Computed values

formula  symmetry  method  result
hexagonal HoHg₂  P6/mmm  r2SCAN  interband ε2 (3 eV) 12; interband ε2 (5 eV) 8.0
tetragonal CaLa₂AlN  P4/mmm  r2SCAN+rVV10  interband ε2 (0.5 eV) 30; interband ε2 (0.75 eV) 19; interband ε2 (1 eV) 15; interband ε2 (1.25 eV) 17; interband ε2 (1.5 eV) 17; interband ε2 (2 eV) 18
V2IrSi  Immm  r2SCAN  interband ε2 (0.5 eV) 46; interband ε2 (0.75 eV) 28; interband ε2 (1 eV) 31; interband ε2 (1.25 eV) 32; interband ε2 (1.5 eV) 30; interband ε2 (2 eV) 24
Ba3Pd7In2  R-3m  r2SCAN  interband ε2 (0.5 eV) 66; interband ε2 (0.75 eV) 28; interband ε2 (1 eV) 18; interband ε2 (1.25 eV) 17; interband ε2 (1.5 eV) 17; interband ε2 (2 eV) 17
CaMg4Ag5  P4/mmm  r2SCAN  interband ε2 (3 eV) 3.2; interband ε2 (5 eV) 2.7
MgNi2Ge  Cmcm  r2SCAN  interband ε2 (0.5 eV) 44; interband ε2 (0.75 eV) 33; interband ε2 (1 eV) 34; interband ε2 (1.25 eV) 31; interband ε2 (1.5 eV) 23; interband ε2 (2 eV) 20
tetragonal Fe₃Rh  P4/mmm  r2SCAN  interband ε2 (0.5 eV) 49; interband ε2 (0.75 eV) 51; interband ε2 (1 eV) 34; interband ε2 (1.25 eV) 30; interband ε2 (1.5 eV) 25; interband ε2 (2 eV) 26
tetragonal Hf₃Co₂Rh  P4/mmm  r2SCAN  interband ε2 (0.5 eV) 55; interband ε2 (0.75 eV) 33; interband ε2 (1 eV) 24; interband ε2 (1.25 eV) 16; interband ε2 (1.5 eV) 13; interband ε2 (2 eV) 13
hexagonal Sc₆MnAl₂  P6̄2m  r2SCAN  interband ε2 (0.5 eV) 44; interband ε2 (0.75 eV) 39; interband ε2 (1 eV) 35; interband ε2 (1.25 eV) 26; interband ε2 (1.5 eV) 21; interband ε2 (2 eV) 13
hexagonal WPt₅  P6̄2m  r2SCAN  interband ε2 (3 eV) 22; interband ε2 (5 eV) 9.1
HfAgAuZn  F-43m  r2SCAN  interband ε2 (0.5 eV) 2.0; interband ε2 (0.75 eV) 31; interband ε2 (1 eV) 37; interband ε2 (1.25 eV) 31; interband ε2 (1.5 eV) 25; interband ε2 (2 eV) 11
SrHfPt  P4/nmm  r2SCAN  interband ε2 (0.5 eV) 27; interband ε2 (0.75 eV) 13; interband ε2 (1 eV) 11; interband ε2 (1.25 eV) 8.0; interband ε2 (1.5 eV) 8.8; interband ε2 (2 eV) 18